Crystal, Space group, Theory, Result
TlCaMnBr5, C2/c, r²SCAN+U+rVV10 shifted to the HSE06 gap, refractive index in the long-wavelength limit 1.86; clamped-ion dielectric permittivity ε(∞) 3.45; real part of the complex refractive index at 589 nm 1.91; long-wavelength refractive-index anisotropy 0.040; birefringence Δn at 589 nm 0.046; Abbe number 26
trigonal Ba6I14Li3, "P3, No. 143", r²SCAN+rVV10, calculated band-gap energy (incl. SOC) 0.00 eV